At the rev-vdW-DF2 level, the reaction Ir(C2H4)(Cp)* → Ir(C2H4)* + (Cp)* on Ir(100) shows a Ir-C distance in the transition state (breaking bond) of 3.20 Å, a magnitude of the transition state's imaginary frequency (rigid slab) of 14 cm-1, a net Bader charge on the adsorbate in the transition state of -0.12 e and a zero-point correction to the forward barrier of -0.01 eV.